Simulation summary

K1 Mg1 Sb1 (P4/nmm, No. 129) was studied in r2SCAN+rVV10 with independent particles and HSE06's gap, where its ε∞ (IPA) equals 7.22, its polarization anisotropy of the absorption onset equals 0.42 eV, its maximum theoretical power conversion efficiency (PCE) of a solar absorber layer 500 nm thick equals 16.6 % and its optical absorption coefficient α at 589 nm equals 0.37 per μm.
Ag3 I1 S3 Te1 (R3m, No. 160) was studied in r2SCAN+rVV10 with independent particles and HSE06's gap, where its ε∞ (IPA) equals 7.10, its polarization anisotropy of the absorption onset equals 0.09 eV, its maximum theoretical power conversion efficiency (PCE) of a solar absorber layer 500 nm thick equals 19.5 % and its optical absorption coefficient α at 589 nm equals 1.19 per μm.
Within r2SCAN+rVV10 with independent particles and HSE06's gap, NbOCl2 (C2) is found to have an ε∞ (IPA) of 5.17, a maximum theoretical power conversion efficiency (PCE) of a solar absorber layer 500 nm thick of 13.3 % and an optical absorption coefficient α at 589 nm of 1.34 per μm.
Within r2SCAN with independent particles and HSE06's gap, Cd2 Mg1 Mo1 O6 (R3, No. 146) is found to have an ε∞ (IPA) of 5.42, a Vd of 11.7, a polarization anisotropy of the absorption onset of 0.09 eV, a maximum theoretical power conversion efficiency (PCE) of a solar absorber layer 500 nm thick of 1.5 % and an optical absorption coefficient α at 589 nm of 0.00 per μm.
As2 Hg1 Rb4 (R-3m, No. 166) was studied in an independent-particle absorption spectrum (r2SCAN, shifted to HSE06's gap), where its ε∞ (IPA) equals 5.42, its polarization anisotropy of the absorption onset equals 0.20 eV and its computed absorption onset offset E_onset − Eg equals 0.80 eV.
Li4CaSn4Te7 (P21/m) was studied in r2SCAN+rVV10 with independent particles and HSE06's gap, where its ε∞ (IPA) equals 18.00, its polarization anisotropy of the absorption onset equals 0.21 eV, its maximum theoretical power conversion efficiency (PCE) of a solar absorber layer 30 nm thick equals 15.4 % and its optical absorption coefficient α at 589 nm equals 62.36 per μm.
Within r2SCAN+rVV10 with independent particles and HSE06's gap, Au1 Cs1 S1 (Cmcm, No. 63) is found to have an ε∞ (IPA) of 4.58, a Vd of 13.9, a maximum theoretical power conversion efficiency (PCE) of a solar absorber layer 500 nm thick of 3.7 % and an optical absorption coefficient α at 589 nm of 0.00 per μm.
Within r2SCAN+rVV10 with independent particles and HSE06's gap, C1 Cu1 Li1 O3 (Cmcm, No. 63) is found to have an ε∞ (IPA) of 3.49, a polarization anisotropy of the absorption onset of 0.88 eV, a maximum theoretical power conversion efficiency (PCE) of a solar absorber layer 500 nm thick of 0.4 % and an optical absorption coefficient α at 589 nm of 0.00 per μm.